DFT results

[r²SCAN] CsKAgSb (P21/m), -3.6% biaxial strain in the (001) plane (remark: without LO-TO splitting): highest-frequency Γ mode without LO–TO splitting = 194 cm⁻¹
[r2SCAN+SOC] cubic ScZn3 (Pm-3m, cubic): calculated electronic band gap = 0.0 eV
[RS-DDH] rhombohedral Zn3MoO6 (R3, rhombohedral), biaxially strained by -2% in the (0001) plane: calculated Eg^dir = 3.354 eV
[r2SCAN+rVV10] rhombohedral yttrium monochloride (R-3m, rhombohedral): calculated electronic band gap = 0.0 eV